Computed values

bare Ru(0001), reaction AlCl3 → AlCl2* + Cl* at a full inhibitor layer of (dimethylamino)trimethylsilane (bound by SiMe3(NMe2) → SiC5H14N* + ½ H2; 1.9 per nm²), less one molecule per cell,, 1.57 nm² cell, gas at 10 Pa by transition-state theory on rev-vdW-DF2//r2SCAN+rVV10 (remark: not checked against measurements; an unconfirmed saddle; with estimated vibrations) -> lg(k/s⁻¹) for the reaction starting from the adsorbed state, 250 °C 12.1